Simulation summary

| Crystal | Symmetry | Functional | Mean atomic volume [Å3/atom] |
|---|---|---|---|
| KVO2(HPO4) | Pbca | r²SCAN | 13.0 |
| NaCuPaSe4 | P21/m | r²SCAN | 24.1 |
| AgPS2 | R-3 | r²SCAN | 21.3 |
| Ca2PdCu3P4 | P-4m2 | r²SCAN | 16.1 |
| Y2SnSe4 | C2/m | r2SCAN+rVV10 | 29.2 |
| EuRuGe | P4/nmm | r²SCAN | 21.5 |
| Sr3Pd2Al4 | C2/m | r²SCAN | 25.5 |
| SrRhO3 | Pnma | r²SCAN | 12.1 |
| Zr2Ni2Au | P4/mbm | r²SCAN | 16.2 |
| IrPt2Zn6 | C2/m | r²SCAN | 14.0 |
| CoPd2 | I4/mmm | r²SCAN | 13.8 |
| K2HgSe2 | C2/m | r2SCAN+rVV10 | 35.8 |